Calculated properties

DFT-HSE06 run on O vacancy with added H near the interface of Al2O3 on GaN(0001), interface 1, GaN (0001) (Ga face)/amorphous Al2O3, d = 0.8 Å into the Al2O3 (remark: one site in one model; a lower structure may be missing; includes a wider rearrangement of the stack; not checked against measurements) finished: binding energy (positive if bound) relative to interstitial H 5.1 Å into the amorphous Al2O3 (Fermi level at mid-gap of GaN) = -0.55 eV